Crystal & Space group & Functional & Computed bandgap [eV] \\
\hline
InVO4 & Cmcm & PBE0 & 5.6 \\